DFT results

compound & symmetry & case & functional & energy relative to the unstrained cell [meV/atom] & mean in-plane stress, positive in tension [GPa] \\
\hline
Ir3Ga2Al & P4/mmm & -0.75% biaxial strain in the (001) plane & HSE06 & 1.772 & -2.921 \\